With r2SCAN+rVV10, we obtain for Ba3Ta2O7 (Cmmm) a calculated band gap of 0.00 eV.
With HSE06, we obtain for RbK2TiCl6 (P1) a calculated band gap of 2.75 eV.